Computed values

compound, system, method, remark, +5/+4 CTL referenced to the VBM of amorphous In2O3 [eV]
"missing O atom with N added, near the boundary of amorphous HfO2 on amorphous In2O3", 1.3 Å into the amorphous In2O3 from interface 1, r2SCAN, one site in one model; the glass itself may hold the carrier; the passivant doesn't stay bonded at the defect; the defect moves or rebonds away from this site; includes a wider rearrangement of the stack; an unsure charge correction; the same calculation in HSE06 missed its lab check, 0.72